Calculated properties

Calculations on Mn2 Rh1 Se8 V1 (space group No. 2) with HSE06 yield a magnetization M of 0.53 μB/atom.
Calculations on a neutral missing Fe atom (V(Fe)) (next to 6 Co and 6 Fe) in Co2 Fe2 Pt1 (space group No. 160) (simulation box of 35 atoms) with r2SCAN yield an electronic density of states near the Fermi level (within about 0.4 eV) of 0.736 states/eV per atom, a spin polarization near the Fermi level of -60.04 %, a net spin magnetisation per cell of 66.59 μ_B and a maximum local spin moment of 3.117 μ_B.